| crystal | symmetry | system | functional | remark | result |
|---|---|---|---|---|---|
| silicon carbide | #186 | beryllium on the silicon sublattice at the Si core of a basal 30° Shockley partial, 4H polytype, Burgers vector 1/3⟨1-100⟩, line along ⟨11-20⟩, glide plane (0001), core structure: glide set, with its core atoms paired along the line, one defect per 12.3 Å of line | HSE06 on r2SCAN geometries | the same calculation in r2SCAN missed its lab check in Si | binding energy to the dislocation (positive = attractive) at a Fermi level 0.72 eV above the VBM 3.47 eV; binding energy to the dislocation (positive = attractive) at a Fermi level 2.96 eV above the VBM 0.31 eV |
| gallium arsenide | #216 | H interstitial at the Ga-core Lomer dislocation, Burgers vector 1/2⟨110⟩, line along ⟨110⟩, glide plane (001), core structure: 5/7 ring, one defect per 16.0 Å of line | DFT (r2SCAN) | this method missed its lab check in Si; includes the potential of a charged line, which depends on the cell; the crystal between the cell's cores is strongly sheared | binding energy to the dislocation (positive = attractive) at a Fermi level 0.24 eV above the VBM 1.59 eV; binding energy to the dislocation (positive = attractive) at a Fermi level 0.37 eV above the VBM 1.59 eV |
| silicon | #227 | Si-site Bi impurity at the 90-degree Shockley partial dislocation, Burgers vector 1/6⟨112⟩, line along ⟨110⟩, glide plane (111), core structure: glide set, with the single-period reconstruction, one defect per 15.4 Å of line | dielectric-dependent r2SCAN hybrid on r2SCAN geometries | the same calculation in r2SCAN missed its lab check | Eb to the dislocation (q = +1, Eb > 0 attractive) 0.47 eV |
| gallium nitride | #186 | Ni interstitial at a threading edge dislocation, Burgers vector 1/3⟨11-20⟩, line along [0001], glide plane (1-100), core structure: 8 ring, one defect per 10.4 Å of line | dielectric-dependent r2SCAN hybrid on r2SCAN geometries | the same calculation in r2SCAN missed its lab check in Si; the clean core has a lower form, which was corrected for; the core shifts or is rebuilt, so it depends on the defects' spacing | Eb to the dislocation (q = +1, Eb > 0 attractive) 4.64 eV |